{"compound": "the reaction Co(EtCp)2* + H* → Co(EtCp)* + EtCpH* on Co(0001)", "system": "EtCpH: 1-ethylcyclopentadiene", "method": "rev-vdW-DF2", "remark": "this method missed its lab check; the path may rise further; an H atom lies under the surface at this top, so a lower path may exist; only an estimate, as no saddle converged", "activation barrier from the separately adsorbed reactants [eV]": 1.24}
{"compound": "Langmuir–Hinshelwood step HCOOH* + F* → HCOO* + HF* on the (0001) surface of Ru precovered with 11.8 F per nm²", "system": "surface cell area 1.02 nm²", "method": "r2SCAN+rVV10//rev-vdW-DF2", "remark": "the same calculation in rev-vdW-DF2 missed its lab check on clean surfaces' barriers; only an estimate, as no saddle converged", "activation barrier from the separately adsorbed reactants [eV]": 0.78}
{"compound": "the reaction H2O* + Cl* → HCl* + OH* on Al-terminated Ni2Al3(10-11)", "method": "r2SCAN+rVV10//rev-vdW-DF2", "remark": "the same calculation in rev-vdW-DF2 missed its lab check; a lower minimum lies just before the saddle", "activation barrier from the separately adsorbed reactants [eV]": 0.87}
{"compound": "Langmuir–Hinshelwood step MoO₂Cl₂* + Al* → MoO₂Cl* + AlCl* on the (321) surface of Mo precovered with 5.4 Al per nm²", "system": "surface cell area 1.11 nm²", "method": "optB88-vdW//rev-vdW-DF2", "remark": "the same calculation in rev-vdW-DF2 missed its lab check on clean surfaces' barriers; it may split as it lands", "activation barrier from the separately adsorbed reactants [eV]": 0.39}
{"compound": "reaction Co(tmeda)Cl2* + Si* → Co(tmeda)Cl* + SiCl* on Si-terminated CoSi2(111)", "system": "tmeda: tetramethylethylenediamine", "method": "RPBE//rev-vdW-DF2", "remark": "the barrier may be too low, as DFT didn't follow the whole path; a lower minimum lies just before the saddle", "activation barrier from the separately adsorbed reactants [eV]": 0.09}
{"compound": "reaction Rh(C2H4)2(acac)* + O* → Rh(CH3C(O)CHC(CH2)O)(C2H4)2* + OH* on Rh(211) precovered with 7.9 O per nm²", "system": "1.78 nm² cell, acac: acetylacetonate", "method": "RPBE//rev-vdW-DF2", "remark": "the surface itself rearranges; the layer rearranges into a higher form than its reference, and a lower one may exist; the barrier may be too high, as the path starts above the reactants' lowest state", "activation barrier from the separately adsorbed reactants [eV]": 2.91}
{"compound": "surface reaction Si₃H₈(ads) + I(ads) → SiH₃SiH₂SiH₂(ads) + HI(ads) on Si-terminated hexagonal MoSi₂(101̄1)", "method": "optB88-vdW//rev-vdW-DF2", "remark": "the same calculation in rev-vdW-DF2 missed its lab check; the surface itself rearranges; the barrier may be too low, as DFT didn't follow the whole path", "activation barrier from the separately adsorbed reactants [eV]": 1.33}
{"compound": "the reaction NiCp(NO)* + O* → Ni(NO)* + cyclo[CH(O)CHCHCHCH]* on Ni(111)", "method": "optB88-vdW//rev-vdW-DF2", "remark": "the same calculation in rev-vdW-DF2 missed its lab check; the barrier may be too low, as DFT didn't follow the whole path; only an estimate, as no saddle converged", "activation barrier from the separately adsorbed reactants [eV]": 2.16}
{"compound": "reaction SiH4* + Cl* → SiH3* + HCl* on Ni-terminated δ-Ni2Si(100) (axes b < a < c) precovered with 5.7 Cl per nm²", "system": "surface cell area 1.05 nm²", "method": "rev-vdW-DF2", "remark": "this method missed its lab check on clean surfaces' barriers; the barrier may be too high, as the path starts above the reactants' lowest state", "activation barrier from the separately adsorbed reactants [eV]": 1.57, "energy of the transition state less that on the clean surface, both relative to the gas [eV]": 1.16}
{"compound": "reaction HfCpCl3* + H* → HfCl3* + CpH* on Hf/N-terminated HfN(100)", "method": "rev-vdW-DF2", "remark": "this method missed its lab check; the saddle is only one stage's, and another may be higher; DFT didn't follow the whole path", "activation barrier from the separately adsorbed reactants [eV]": 1.54}
{"compound": "elementary step W(CH₃)Br₄* + H* → WBr₄* + CH₄* on W(110)", "method": "optB88-vdW//rev-vdW-DF2", "remark": "the same calculation in rev-vdW-DF2 missed its lab check; the barrier may be far too high, as the path may not begin at the reactant's lowest pose; the path's real top is probably higher; only an estimate, as no saddle converged", "activation barrier from the separately adsorbed reactants [eV]": 0.77}
{"compound": "elementary step CCHCHCHCHC* + O* → CCHCHCHCC* + OH* on Ir(100)", "method": "RPBE//rev-vdW-DF2", "activation barrier from the separately adsorbed reactants [eV]": 1.10}
{"compound": "reaction WCl₅(a) + H(a) → WCl₄(a) + HCl(a) on Si-terminated (112) tetragonal WSi₂ precovered to 7.2 H per nm²", "system": "surface cell area 1.24 nm²", "method": "optB88-vdW//rev-vdW-DF2", "remark": "the same calculation in rev-vdW-DF2 missed its lab check on clean surfaces' barriers; the layer rearranges into a higher form than its reference, and a lower one may exist; the barrier may be too low, as DFT didn't follow the whole path; DFT didn't follow the whole path", "activation barrier from the separately adsorbed reactants [eV]": 1.39}
{"compound": "Langmuir–Hinshelwood reaction between NH₃* and Br* giving NH₂* and HBr* on Si-terminated HfSi(210) (axis convention b < c < a)", "method": "rev-vdW-DF2", "remark": "this method missed its lab check; a lower path, on which other bonds change too, may exist", "activation barrier from the separately adsorbed reactants [eV]": 2.13}
{"compound": "Al(CH₃CH(CH₂)CH₃)2* + CuI* → Al(CH₃CH(CH₂)CH₃)2I* + Cu* on the Al/Cu-terminated (101) surface of θ-CuAl₂", "method": "rev-vdW-DF2", "remark": "this method missed its lab check; only an estimate, as no saddle converged", "activation barrier from the separately adsorbed reactants [eV]": 0.24}
{"compound": "the reaction Zr(CH3)2* + H* → Zr(CH3)* + CH4* on Si-terminated ZrSi2(021) (axes c < a < b)", "method": "optB88-vdW//rev-vdW-DF2", "remark": "the same calculation in rev-vdW-DF2 missed its lab check; the saddle is only one stage's, and another may be higher; DFT didn't follow the whole path", "activation barrier from the separately adsorbed reactants [eV]": 1.11}
{"compound": "surface reaction RuO(OH)* + H* ⟶ RuO* + H₂O* on the Al/Ru-terminated RuAl(110) slab", "method": "rev-vdW-DF2", "remark": "this method missed its lab check; the saddle is only one stage's, and another may be higher; DFT didn't follow the whole path", "activation barrier from the separately adsorbed reactants [eV]": 1.78}
{"compound": "reaction Ta(N(CH3)2)4(NH)* + H* → Ta(N(CH3)2)3(NH)* + HN(CH3)2* on N-terminated ε-TaN(10-11)", "method": "RPBE//rev-vdW-DF2", "activation barrier from the separately adsorbed reactants [eV]": 2.14}
{"compound": "reaction Al(CH₃CH(CH₂)CH₃)3* + CuCl* → Al(CH₃CH(CH₂)CH₃)3Cl* + Cu* on Al/Cu-terminated η2-CuAl(001) (axes b < c < a)", "method": "optB88-vdW//rev-vdW-DF2", "remark": "the same calculation in rev-vdW-DF2 missed its lab check; a pose with a barely broken bond is lower; only an estimate, as no saddle converged", "activation barrier from the separately adsorbed reactants [eV]": 1.66}
{"compound": "elementary step Pt(CH₃)₂(CO)₂* + O* → Pt(CH₂)(CH₃)(CO)₂* + OH* on Pt(111)", "method": "r2SCAN+rVV10//rev-vdW-DF2", "remark": "the same calculation in rev-vdW-DF2 missed its lab check", "activation barrier from the separately adsorbed reactants [eV]": 1.49}
{"compound": "the reaction Ni(CH2CHCH2)(Cp)* + H* → Ni(CH2CHCH2)* + CpH* on Al-terminated NiAl(100)", "method": "rev-vdW-DF2", "remark": "this method missed its lab check; only an estimate, as no saddle converged", "activation barrier from the separately adsorbed reactants [eV]": 0.90}
{"compound": "reaction TiCpCl3* + SiH3* → TiCpCl2* + SiH3Cl* on Si-terminated C49-TiSi2(021) (axes a < c < b)", "method": "optB88-vdW//rev-vdW-DF2", "remark": "the same calculation in rev-vdW-DF2 missed its lab check; an adsorbed state has a lower form, perhaps behind a barrier; a lower minimum lies just before the saddle; only an estimate, as no saddle converged", "activation barrier from the separately adsorbed reactants [eV]": 1.16}
{"compound": "step Si₂H₆* + I* → SiH₃SiH₂* + HI* on Si-terminated Mo₃Si(110) at a pre-existing I coverage of 5.9 per nm²", "system": "surface cell area 1.35 nm²", "method": "r2SCAN+rVV10//rev-vdW-DF2", "remark": "the same calculation in rev-vdW-DF2 missed its lab check on clean surfaces' barriers; it may split as it lands; the barrier may be too high, as the path starts above the reactants' lowest state; the layer rearranges into a higher form than its reference, and a lower one may exist", "activation barrier from the separately adsorbed reactants [eV]": 1.42}
{"compound": "the reaction SiN(CH3)2* + H* → HN(CH3)2* + Si* on Ni/Si-terminated NiSi(010) (axes b < a < c)", "method": "RPBE//rev-vdW-DF2", "remark": "the saddle is only one stage's, and another may be higher; DFT didn't follow the whole path", "activation barrier from the separately adsorbed reactants [eV]": 1.53}